At the r²SCAN level, a Ga atom (bonded to 4 O; 3.16 Å from the defect) at interstitial H (charge -1; as H on metal; nearest metals Zn at 1.6 Å, Zn at 1.9 Å, In at 2.5 Å, Zn at 2.7 Å and In at 2.8 Å) in amorphous InGaZnO4 (cooled at 3 K/ps) (remark: such values missed their lab check; a learned potential made the glass; usually not the lowest form at this charge; includes a lasting rearrangement of the glass) shows a ⁷¹Ga quadrupolar coupling constant C_Q of 10.8 MHz and a η_Q of 0.59.